We ran r2SCAN ΔSCF on the F_{O}–C_{O} center in monoclinic ZrO2 (charge -1, on the O site with 4 Zr at 2.15 to 2.27 Å and the O site with 3 Zr at 2.05 to 2.16 Å, atom: Zr with 5 O at 2.08 to 2.29 Å, 1 C at 2.12 Å and 1 F at 2.35 Å, 2.1 Å from the defect) (remark: such values missed their lab check, which had only other elements) and found that its EB(Zr 3d) − EB(Zr 3d, perfect crystal) is -1.16 eV, its initial-state contribution to the Zr 3d core-level shift relative to the perfect crystal is -0.78 eV and its screening contribution to the Zr 3d binding-energy shift with respect to the pristine crystal is -0.38 eV.